Calculations on Sr2N (space group R-3m) with r2SCAN+D3(BJ) yield an average volume per atom of 29.2 Å^3/atom.
Calculations on La2ScInO6 (lanthanum scandium indium oxide) (space group No. 14) (+1.2% (001) biaxial strain) with MACE-MPA-0 (machine-learned potential) yield an average volume per atom of 14.1 Å^3/atom.
With r²SCAN, we obtain for GeSiC2 (space group P63mc) an average volume per atom of 11.2 Å^3/atom.
With MACE-MPA-0 (machine-learned potential), we obtain for TiGeSiO6 (space group P2) (-3% biaxial strain in the (001) plane) an average volume per atom of 16.5 Å^3/atom.
With PBEsol, we obtain for the Th-Pt compound ThPt5 (space group No. 191) an average volume per atom of 18.1 Å^3/atom.
Calculations on WSTe (space group No. 160) (at 4 gigapascals) with PET-OMat-S+D3(BJ) (machine-learned potential) yield an average volume per atom of 19.5 Å^3/atom.
With SevenNet-l3i5 (machine-learned potential), we obtain for GeSi2 (space group No. 74) an average volume per atom of 21.5 Å^3/atom.
Calculations on InGa3Se4 (space group P3m1) (+2% biaxial strain in the (0001) plane) with PBE+D3(BJ) yield an average volume per atom of 26.3 Å^3/atom.
With PBE, we obtain for TlYS2 (thallium yttrium sulfide) (space group No. 166) an average volume per atom of 26.6 Å^3/atom.
Calculations on PbHgSe2 (lead mercury selenide) (space group No. 166) with MACE-MPA-0 (machine-learned potential) yield an average volume per atom of 26.9 Å^3/atom.
Calculations on PbZn2N2 (space group P-3m1) with r²SCAN yield an average volume per atom of 13.9 Å^3/atom.
Calculations on Zr4Pt3NiGe4 (zirconium platinum nickel germanide) (space group No. 160) with SCAN yield an average volume per atom of 18.6 Å^3/atom.
Calculations on Li2TaNbS6 (lithium tantalum niobium sulfide) (space group No. 83) (at 6 gigapascals) with PBE yield an average volume per atom of 18.5 Å^3/atom.
With r²SCAN, we obtain for Hf3TiN4 (hafnium titanium nitride) (space group No. 166) (+1% (0001) biaxial strain) an average volume per atom of 11.2 Å^3/atom.
Calculations on LiRuN (lithium ruthenium nitride) (space group No. 186) with PBEsol yield an average volume per atom of 12.4 Å^3/atom.
With SevenNet-l3i5 (machine-learned potential), we obtain for MgCd2Ca2HgO6 (space group No. 8) an average volume per atom of 15.8 Å^3/atom.